Computed values

ZrIr [No. 63]; r2SCAN; net magnetic moment μ 0.0 μ_B/atom
BaCuSiTe3(100) slab [No. 7]; r2SCAN; surface energy γ 0.3 J/m2